[RPBE//rev-vdW-DF2] reaction Al(CH3)2ClF* → Al(CH3)2Cl* + F* on Al-terminated D023-ZrAl3(110) (remark: this method puts whole depositions too far uphill): energy change of the surface reaction, each species adsorbed on its own = 0.34 eV
[r2SCAN+rVV10//rev-vdW-DF2] Al(N(CH3)2)Cl* → Al(N(CH3)2)* + Cl* on Al-terminated Ni2Al3(10-11) (remark: this method puts whole depositions too far uphill): energy change of the surface reaction, each species adsorbed on its own = 0.04 eV
[r2SCAN+rVV10//rev-vdW-DF2] H loss from cyclo[CCCH2CHCCHCHCH]* to the surface, giving cyclo[CCCHCHCCHCHCH]* + H*, on Rh(100) (remark: not checked against measurements): energy change of the surface reaction, each species adsorbed on its own = -0.01 eV
[optB88-vdW//rev-vdW-DF2] conversion of surface-bound cyclo[CCCH2CH2CCCH2CH2] to cyclo[CCCH2CH2CCCH2CH] by O adatoms, with OH* as co-product, on Ir(100) (remark: not checked against measurements): energy change of the surface reaction, each species adsorbed on its own = -0.14 eV
[HSE06-D3(BJ)//r2SCAN+rVV10] Si(100)-(2×1):F with one F on each dimer atom, etch step (*O)2(*SiF)SiF + F(g) → (*O)2SiF2 + *SiF• (F• breaking the Si-Si dimer bond; O inserted in two of its back bonds), 1.18 nm^2 surface supercell (remark: not checked against measurements): reaction energy ΔEr from the isolated reactants to the product = -4.19 eV
[rev-vdW-DF2//r2SCAN+rVV10] hydroxylated α-Al2O3(0001) with 15.3 bridging OH per nm², reaction O-H* + Al(acac)3 → O-Al(acac)2* + Hacac (first ligand exchange), slab area 1.37 nm² per cell (remark: not checked against measurements): ΔE from infinitely separated reactants to infinitely separated products for the best of the sites tested = -0.19 eV
[HSE06-D3(BJ)//r2SCAN+rVV10] (101)-oriented α-cristobalite SiO2 with 4.9 single surface silanol groups per square nanometer, etch step (*O)2(*S)SiF + HF(g) + NH3(g) → (*O)2SiF2 + *SH + NH3(g) (HF breaking the Si-S back bond, with NH3 as the proton's relay; S in place of one of the site's O neighbours), supercell cross-section 1.63 nm² (remark: not checked against measurements): E_rxn (non-interacting products minus non-interacting reactants) = -0.01 eV, reaction energy E_rxn (separated reactants to separated products, best of the sites sampled) = -0.05 eV, final-state energy relative to the separated reactants (products still adsorbed) = -0.76 eV, energy required to desorb the volatile reaction product = 0.75 eV
[optB88-vdW//rev-vdW-DF2] reaction Ti(CH3)(NH2)Cp2* → Ti(CH3)Cp2* + NH2* on N/Ti-terminated TiN(100) (remark: this method puts whole depositions too far uphill): energy change of the surface reaction, each species adsorbed on its own = 0.00 eV